Simulation summary

r²SCAN gives N on Ga's site in wurtzite GaN [P63mc] (charge +2, Cs symmetry, local vibrational mode: the 2nd highest of 7) a ν_harm(¹⁵N) − ν_harm(¹⁴N) for isotopic substitution of the defect N of -20.2 cm^-1 and a change in harmonic vibrational wavenumber when one ¹⁴N lying 1.30 Å from the defect's nitrogen is replaced by ¹⁵N of -5.9 cm^-1. ωB97M-V//r²SCAN+rVV10 gives the reaction Hf* + 4 Cl* + iPrOH(g) → Hf vacancy + HfCl3(OiPr)(g) + HCl(g) at a top Hf atom (originally bonded to 4 O and 3 Cl) on Cl-covered monoclinic HfO2(-111), 9.2 Cl atoms/nm² (surface area of 1.31 nm² per cell) (remark: r2SCAN+rVV10 missed its lab check on which materials etch; includes the strain of a crowded layer; may include a rearrangement of the surface) a ΔE_rxn per atom removed (overall reaction) of 1.74 eV. B2GP-PLYP-D3(BJ)//ωB97X-D3(BJ) predicts that the gas-phase dissociative electron attachment e⁻ + PCl2(SMe) → PCl(SMe) + Cl⁻ (remark: not checked against measurements) has a 0 K thermochemical threshold energy of -0.28 eV. transition-state theory with Eckart tunneling on PW6B95-D3(BJ)//ωB97X-D3(BJ) predicts that the gas-phase reaction MoO2Br2 + Si(OCH3)(OSiH3)3 → MoO2(CH3O)Br + SiBr(OSiH3)3 (second reactant: a molecular model of a methoxy group; surface modeled: silica) (remark: not checked against measurements; part of the path wasn't followed, so the barrier may be higher) has a log₁₀[k_∞(100 °C)/(cm³ molec⁻¹ s⁻¹)] of -27.4, a log₁₀[k_∞(200 °C)/(cm³ molec⁻¹ s⁻¹)] of -25.3, a log₁₀[k_∞(300 °C)/(cm³ molec⁻¹ s⁻¹)] of -23.8 and a log₁₀[k_∞(400 °C)/(cm³ molec⁻¹ s⁻¹)] of -22.8. r²SCAN+rVV10 predicts that N-covered Al(111) at a coverage of 10.9 N atoms/nm², starting from the clean surface (surface area of 0.83 nm² per cell) (remark: a rebuilt layer, which a real surface needn't reach) has an average backbond length to Al before the modification for surface Al bound to 1 of the added N (intact backbonds only) of 2.834 Å and a mean d(Al–Al) of intact back bonds, post-modification, surface Al with 1 added N of 2.867 Å. RPBE//rev-vdW-DF2 gives the reaction AlCl3F* → AlCl3* + F* on Al/Ir-terminated IrAl(110) (remark: a lower path, on which other bonds change too, may exist; only an estimate, as no saddle converged) an activation energy from the adsorbed reactant of 1.14 eV. PBEsol gives the band of the C-C stretch of CH bonded to two C (mixed with the bend of CH bonded to two C; the 2nd highest in wavenumber of 4 such; one mode per cell) at the reacting site after the step O-H* + SiPh(OMe)3 → O-SiPh(OMe)2* + MeOH on α-cristobalite SiO2(101) with 4.9 single silanols per nm² (1.6 nm² cell) (remark: not checked against measurements; the product may have lower forms; rough, from few k-points) an IR intensity per cell summed over both in-plane directions of 0.1 km/mol. ωB97X-D3(BJ) predicts that gaseous PtI3 (name: platinum triiodide) has an energy of zero-point vibrations of 0.047 eV.